Computed values

We ran rev-vdW-DF2//r2SCAN+rVV10 on an inhibitor layer of p-toluidine (bound by toluidine + OH* → C7H8N* + H2O) on amorphous SiO2 with 4.1 OH per 100 Å² of surface (1.45 nm² of surface per supercell) (remark: r2SCAN+rVV10 missed its lab check on layers' densities and losses; one patch of a glass that a learned potential made; the full layer is unfavourable at 200 °C and 100 Pa; the slab has a lower form; this layer may not form) and found that its reaction energy per added molecule from 2.8 to 3.4 per nm² is 0.10 eV and its reaction energy per added molecule from 3.4 to 4.1 per nm² is 1.05 eV.
When an inhibitor layer of butylamine (bound by BuNH2 + OH* → C4H10N* + H2O) on amorphous HfO2 with 6.7 OH per nm² (1.19 nm² cell) is calculated with HSE06-D3(BJ)//r2SCAN+rVV10 (remark: r2SCAN+rVV10 missed its lab check on layers' densities and losses; one patch of a glass that a learned potential made), the reaction energy per added molecule from 0 to 0.8 per nm² is 0.18 eV, the reaction energy per added molecule from 0.8 to 1.7 per nm² is 0.20 eV, the reaction energy per added molecule from 1.7 to 2.5 per nm² is 0.23 eV and the reaction energy per added molecule from 2.5 to 3.3 per nm² is 0.37 eV.
When an inhibitor layer of 1-hexene (bound by BuCHCH2 → C6H11* + ½ H2) on clean W(110) (1.48 nm² of surface per supercell) is calculated with RPBE//r2SCAN+rVV10 (remark: r2SCAN+rVV10 missed its lab check on layers' densities and losses), the reaction energy per added molecule from 0 to 0.7 per nm² is -0.33 eV, the reaction energy per added molecule from 0.7 to 1.3 per nm² is -0.17 eV, the reaction energy per added molecule from 1.3 to 2 per nm² is 0.30 eV, the reaction energy per added molecule from 2 to 2.7 per nm² is 0.01 eV, the reaction energy per added molecule from 2.7 to 3.4 per nm² is 0.64 eV and the reaction energy per added molecule from 3.4 to 4 per nm² is 1.64 eV.
We ran r2SCAN+rVV10 on rev-vdW-DF2 geometries on an ordered monolayer of the phosphonic acid C4H11O3P (R-PO(OH)2 → RPO3H* + ½ H2, R = butyl) on bare Ru(0001) (remark: not checked against measurements; a small difference, which magnifies errors) and found that its incremental reaction energy per added molecule (3.17 → 3.97 nm⁻², negative if exothermic) is -2.6 eV and its incremental reaction energy per added molecule (3.97 → 4.54 nm⁻², negative if exothermic) is -3.2 eV.
We ran r2SCAN+rVV10 on rev-vdW-DF2 geometries on an ordered monolayer of the aminosilane C12H29NSi (O-H* + R-SiMe2(NMe2) → O-SiMe2R* + HNMe2, R = octyl) on OH-terminated α-Al2O3(0001) with a bridging OH density of 15.3 nm⁻² (remark: not checked against measurements; a small difference, which magnifies errors) and found that its incremental reaction energy per added molecule (2.04 → 2.56 nm⁻², negative if exothermic) is -0.9 eV and its incremental reaction energy per added molecule (2.56 → 3.41 nm⁻², negative if exothermic) is 2.4 eV.
We ran BEEF-vdW on rev-vdW-DF2 geometries on an ordered monolayer of the phosphonic acid C6H7O3P (R-PO(OH)2 → RPO3* + H2, R = phenyl) on bare Cu(111) (remark: not checked against measurements; a small difference, which magnifies errors) and found that its incremental reaction energy per added molecule (3.64 → 4.55 nm⁻², negative if exothermic) is -2.4 eV.
We ran BEEF-vdW on rev-vdW-DF2 geometries on an ordered monolayer of the carboxylic acid C5H10O2 (R-COOH → RCOO* + ½ H2, R = butyl) on clean Mo(110) (remark: not checked against measurements; a small difference, which magnifies errors; at one density or more, a carboxylate has bent over, and binds through its carbon too) and found that its incremental reaction energy per added molecule (3.58 → 4.09 nm⁻², negative if exothermic) is -1.3 eV and its incremental reaction energy per added molecule (4.09 → 4.77 nm⁻², negative if exothermic) is -1.6 eV.
We ran optB88-vdW//r2SCAN+rVV10 on an inhibitor layer of 1,3-dimethylimidazol-2-ylidene (bound by IMe → C5H7N2* + ½ H2) on clean TiN(100) (1.78 nm² of surface per supercell) (remark: r2SCAN+rVV10 missed its lab check on layers' densities and losses) and found that its reaction energy per added molecule from 0 to 0.6 per nm² is -1.38 eV, its reaction energy per added molecule from 0.6 to 1.1 per nm² is -1.57 eV, its reaction energy per added molecule from 1.1 to 1.7 per nm² is -1.58 eV, its reaction energy per added molecule from 1.7 to 2.2 per nm² is -1.62 eV, its reaction energy per added molecule from 2.2 to 2.8 per nm² is -1.65 eV and its reaction energy per added molecule from 2.8 to 3.4 per nm² is -1.38 eV.
We ran optB88-vdW on rev-vdW-DF2 geometries on an ordered monolayer of the phosphonic acid C4H11O3P (R-PO(OH)2 → RPO3H* + H*, R = butyl, H* on a surface anion) on clean monoclinic WO3(001) (remark: not checked against measurements; a small difference, which magnifies errors; at one density or more, protons moved, so the layer isn't quite the equation's product) and found that its incremental reaction energy per added molecule (1.84 → 3.69 nm⁻², negative if exothermic) is -2.3 eV.